Ba$_2$HgS$_5$ in No. 62 by vdW-DF2 → energy of formation -1.27 eV/atom
Ba4Cu3Ge20 in Pm-3n by rev-vdW-DF2 → energy of formation -0.32 eV/atom
cubic perovskite SrGeO$_3$ by r2SCAN+rVV10 → energy of formation -2.53 eV/atom
marcasite-type RuAs$_2$ in No. 58 by PBE0 → energy of formation -0.61 eV/atom